Formula	Case	Functional	Remark	Molecular adsorption energy (negative if bound) [eV]
methylated a-SiO2 slab modeling SiOCH, bearing 2.8 Si-CH3 groups and 1.4 OH groups per nm²	BCl3 adsorbed, 1.45 nm² cell	r²SCAN+rVV10	not checked against measurements; one patch of a glass that a learned potential made; the slab may have a lower form	-0.46
bare Ru(0001) slab	tetrakis(dimethylamido)hafnium adsorbed on a full inhibitor layer of N,N-dimethylaniline (bound by PhNMe2 → C8H10N* + ½ H2; 1.9 per nm²), 1.57 nm² cell	rev-vdW-DF2//r²SCAN+rVV10	not checked against measurements	-0.77